Simulation summary

crystal  symmetry  system  functional  result
ordered Sc0.5Al0.5N  P3m1, No. 156  in the GaAlN2 lattice  GW (G0W0@LDA)  computed smallest direct gap 4.374 eV
TaNb5N6  P-62m  +1.6% biaxial strain in the (0001) plane  revPBE  density of states within about 0.4 eV of the Fermi level 0.228 states/eV per atom; energy relative to the unstrained cell 11.58 meV/atom; mean in-plane stress, positive in tension 10.22 GPa